Calculated properties

Compound	Space group	Case	Method	Remark	Result
(11-20) CoAl2 surface	P-3m1	6.9 Å film	r2SCAN meta-GGA	doubtful: it includes the strain energy of another functional's geometry	surface energy 1.62 J/m2
Rb2Ca2AsSb	P4mm	Rb_{i}^{×} defect, under +1.5% of biaxial strain in the (001) plane, 24-atom cell	PBE+D3	doubtful	net spin moment of the cell 0.057 μB; largest spin moment on one atom 0.007 μB